Simulation summary

With r2SCAN meta-GGA, we obtain for the V 2p core level of V3Co (Pm-3n) (reference: vanadium, in space group 229) a binding energy E_B (E_F = 0) of 512.56 eV, a core-level shift (CLS) of 0.46 eV, a core-level binding energy shift due to initial-state effects of 0.34 eV and a core-level shift due to final-state effects of 0.12 eV.
With r2SCAN meta-GGA, we obtain for MgSrGe2O6 (C2/c, no. 15) (at 300 K) a frequency at 50% cumulative lattice thermal conductivity of 59 1/cm and a frequency at 90% cumulative lattice thermal conductivity of 222 1/cm.
With r2SCAN meta-GGA, we obtain for BaTa2N4 (barium tantalum nitride) (Cc, no. 9) an index of refraction (polarization at polar angle 62° from z, azimuth 180° from x) of 2.184, a refractive index for polarisation parallel to the b-axis of 2.315 and an index of refraction (polarization at polar angle 28° from z, azimuth 0° from x) of 2.332.
With r2SCAN+SOC, we obtain for hole carriers in BaRh2Si9 (barium rhodium silicide) (C2/c, no. 15) (remark: The undoped crystal's own electrons and holes change the coefficient by 10 μV/K or more up to 10¹⁹ per cm³ at 300 K, up to 10²⁰ at 600 K and up to 10²⁰ at 900 K, and the second set's often at heavier doping and lower temperature too. Those values hang on the gap, and on giving electrons and holes the same relaxation time. HSE06 gives these bands a gap of 0.33 eV) a S at carrier concentration 1e+18 cm⁻³ and T = 900 K of 64 uV/K, a S at carrier concentration 1e+19 cm⁻³ and T = 900 K of 74 uV/K, a S at carrier concentration 1e+20 cm⁻³ and T = 900 K of 153 uV/K and a S at carrier concentration 1e+21 cm⁻³ and T = 900 K of 129 uV/K.
Calculations on Nd5O10Te2Cl3 (C2/m, no. 12) with r2SCAN meta-GGA yield an ω_LO,max of 880 1/cm.
With r2SCAN meta-GGA, we obtain for BaGe4O9 (barium tetragermanate) (P321, no. 150) (remark: signs depend on the cell's orientation) a lattice-mediated part of the Pockels coefficient r11 of 0.29 pm/V and a lattice-mediated part of the Pockels coefficient r41 of 0.29 pm/V.
Calculations on NiPdGaF6 (nickel palladium gallium fluoride) (C2/c, no. 15) (at 600 K) with r2SCAN+U yield a κ_L along a in a single 100 nm grain of 1.8 W m⁻¹ K⁻¹, a lattice thermal conductivity κ_L of an individual 100 nm crystallite along the b axis of 1.9 W m⁻¹ K⁻¹ and a lattice thermal conductivity κ_L of an individual 100 nm crystallite along the c axis of 0.78 W m⁻¹ K⁻¹.
With r2SCAN+rVV10, we obtain for Ba3SeS2 (Immm, no. 71) a phonon contribution to the Helmholtz free energy (T = 50 K) of 21 meV atom⁻¹, a phonon contribution to the Helmholtz free energy (T = 100 K) of 15 meV atom⁻¹, a phonon contribution to the Helmholtz free energy (T = 200 K) of -10 meV atom⁻¹, a phonon contribution to the Helmholtz free energy (T = 298 K) of -48 meV atom⁻¹, a phonon contribution to the Helmholtz free energy (T = 600 K) of -206 meV atom⁻¹ and a phonon contribution to the Helmholtz free energy (T = 1000 K) of -476 meV atom⁻¹.
Calculations on wurtzite-stannite HgCu2SiSe4 with r2SCAN meta-GGA yield a constant-volume temperature coefficient of the bandgap at 300 K of 0.01 meV/K, a zero-point vibrational correction to the bandgap without lattice expansion of -26 meV and a vibrational correction to the static bandgap at 300 K without lattice expansion of -16 meV.
Calculations on La3CuSnS7 (lanthanum copper tin sulfide) (P6_3, no. 173) with r2SCAN meta-GGA yield a static dielectric constant κ of 16.3.
With r2SCAN+SOC, we obtain for hole carriers in 6-manganese tetraphosphide (P-1, no. 2) (remark: The undoped crystal's own electrons and holes change the coefficient by 10 μV/K or more up to 10¹⁸ per cm³ at 600 K and up to 10¹⁹ at 900 K, and the second set's often at heavier doping and lower temperature too. Those values hang on the gap, and on giving electrons and holes the same relaxation time. r2SCAN usually makes a gap too narrow. HSE06 gives these bands a gap of 1.61 eV) a (S²σ/τ)_max at T = 300 K of 7.7 ×10¹⁰ W/(m K² s), a (S²σ/τ)_max at T = 600 K of 20 ×10¹⁰ W/(m K² s) and a (S²σ/τ)_max at T = 900 K of 31 ×10¹⁰ W/(m K² s).
With r2SCAN+SOC, we obtain for hole carriers in MgCu2SiSe3S (Cm, no. 8) a S at carrier concentration 1e+18 cm⁻³ and T = 600 K of 709 uV/K, a S at carrier concentration 1e+19 cm⁻³ and T = 600 K of 512 uV/K, a S at carrier concentration 1e+20 cm⁻³ and T = 600 K of 320 uV/K and a S at carrier concentration 1e+21 cm⁻³ and T = 600 K of 165 uV/K.